Computed values

- Pd3Te8 (space group R-3): r2SCAN+rVV10 shear modulus 32 GPa, Young's modulus 83 GPa
- D019 Fe3Ga (space group P6_3/mmc): PBEsol shear modulus 77 GPa, Young's modulus 199 GPa
- Zr5InBi3 (space group P6_3/mcm): r2SCAN shear modulus 56 GPa, Young's modulus 142 GPa
- Ba24Sr11ZrO36 (space group Pmmm): r2SCAN shear modulus 41 GPa, Young's modulus 106 GPa
- Ba2BN2Br (space group R-3m): r2SCAN+rVV10 shear modulus 10 GPa, Young's modulus 27 GPa
- NiPd15B8 (space group Cm): r2SCAN shear modulus 47 GPa, Young's modulus 131 GPa
- Fe3Co (space group P4/mmm): r2SCAN shear modulus 106 GPa, Young's modulus 270 GPa
- MgAuZn (space group Pnma): r2SCAN+rVV10 shear modulus 17 GPa, Young's modulus 47 GPa
- Sr3Pd4P4 (space group Pmmm): r2SCAN shear modulus 46 GPa, Young's modulus 119 GPa
- Ba7CuRu16O48 (space group Cm): r2SCAN shear modulus 33 GPa, Young's modulus 88 GPa
- RhTi7(CO3)16 (space group P-1): r2SCAN shear modulus 30 GPa, Young's modulus 72 GPa
- Li5MgPb3 (space group P3m1): r2SCAN shear modulus 12 GPa, Young's modulus 32 GPa
- ordered InSb0.5P0.5 (space group P-4m2): r2SCAN shear modulus 27 GPa, Young's modulus 69 GPa
- perovskite-type LuRh3B: r2SCAN shear modulus 100 GPa, Young's modulus 258 GPa
- Rb2SbBr5 (space group Pnma): r2SCAN+rVV10 shear modulus 7 GPa, Young's modulus 18 GPa
- LaAuBi2 (space group P4/nmm): r2SCAN shear modulus 22 GPa, Young's modulus 60 GPa
- K2Cu5Te5 (space group Cmcm): r2SCAN+rVV10 shear modulus 14 GPa, Young's modulus 38 GPa
- CaHf(PO4)2 (space group C2/m): r2SCAN shear modulus 50 GPa, Young's modulus 121 GPa
- CaDy3Mn4Si4 (space group P4mm): r2SCAN shear modulus 57 GPa, Young's modulus 138 GPa